InGaZnO4 (amorphous, quench rate = 3 K/ps), In atom (with a share of the trapped electrons; neighbours O at 2.12, 2.22, 2.27 and 2.33 Å; nearest metal In at 2.86 Å; 1.78 Å from the defect) at an O vacancy holding one H (charge -1; as H on metal; the missing O was bonded to 2 In and 1 Zn; nearest metals In at 1.8 Å, In at 1.9 Å, Zn at 2.2 Å, Ga at 3.3 Å and Zn at 3.5 Å) by r2SCAN meta-GGA (remark: such values missed their lab check, which had only other elements; a learned potential made the glass; it may ionize in a larger cell; metals trap two of the electrons, and in HSE06 such forms are almost never as stable as charge +1) -> ¹¹⁵In nuclear quadrupole coupling constant (C_Q) -194 MHz, η (EFG) 0.64